Calculated properties

Within rev-vdW-DF2, SiHF3* on Si-terminated C54-TiSi2(111) (remark: a pose with a barely broken bond is lower; some starts fell apart, so it may be short-lived) is found to have a largest F-Si bond length inside the adsorbate of 1.59 Å and a Si–H bond length in the adsorbate of 1.47 Å.
Within r2SCAN ΔSCF on HSE06+D3(BJ) geometries, a B atom (bonded to 3 N at 1.44 Å; 5.1 Å into the h-BN from the interface) in a stack of h-BN on monolayer WSe2 (remark: atoms' shifts narrowly missed their lab check; one small model of the interface) is found to have a core-level B 1s binding-energy shift (relative to the mean line inside the h-BN) of 0.00 eV.
Within HSE06-D3(BJ)//r2SCAN+rVV10 with a ωB97M-V cluster correction, the etch step (*Si)(*SiH)2SiH + HBr(g) → (*Si)(*SiH)2SiBr + H2(g) (HBr replacing H) on (110) surface of silicon with every outermost atom terminated by a single hydrogen atom (cell area 1.25 nm²) (remark: r2SCAN+rVV10 missed its lab check on barriers; includes a rearrangement after desorption) is found to have an overall E_a (max. rise from any state to a later one, incl. desorption) of 1.38 eV.
Within RPBE-D3//r2SCAN+rVV10, Hf(NMe2)4 adsorbed on bare monoclinic ZrO2(-111) (molecular adsorption, coverage 0.75 nm⁻²) (remark: not checked against measurements) is found to have an adsorption energy (negative if bound) of -2.98 eV.
An O atom (bonded to 2 In and 1 Ga; 3.99 Å from the defect) at an O vacancy (charge +2; the missing O was bonded to 4 In; nearest metals In at 1.7 Å, In at 2.1 Å, In at 2.3 Å, In at 2.5 Å and Zn at 3.2 Å) in amorphous In-Ga-Zn oxide (In:Ga:Zn = 5:1:6) was studied in r2SCAN (remark: such values missed their lab check; a learned potential made the glass; includes a lasting rearrangement of the glass), where its oxygen-17 quadrupolar coupling C_Q equals 3.75 MHz and its asymmetry η_Q of the quadrupole coupling tensor equals 0.30.
Within optB88-vdW//rev-vdW-DF2, star-C4 adsorbed on Mo(321) (star-C4: three bare carbon atoms around a fourth) (remark: the same calculation in rev-vdW-DF2 missed its lab check) is found to have a formation energy relative to CH4(g) and H2(g) of 5.55 eV.
an isolated pair of neutral Cu and Pb atoms (lowest electronic state found, relative to the separate atoms) was studied in scalar-relativistic CCSD(T) (remark: not checked against measurements; lacks spin-orbit coupling, which matters here), where its pair potential V(r) at r = 1.6 Å equals 11.81 eV, its pair potential V(r) at r = 1.8 Å equals 3.438 eV, its pair potential V(r) at r = 2 Å equals -0.051 eV and its pair potential V(r) at r = 2.2 Å equals -1.419 eV.
one Ga dopant at a first-layer Cu lattice site of the Cu(110) slab was studied in RPBE on rescaled rev-vdW-DF2 geometries (remark: the same calculation in rev-vdW-DF2 missed its lab check on pure metals), where its substitutional impurity formation energy (μ_Ga set by gaseous GaH3 minus 3/2 H2, μ_Cu by bulk solid Cu) equals -1.87 eV and its impurity segregation energy, E(this site) − E(same site type 3.7 Å deep) equals -0.38 eV.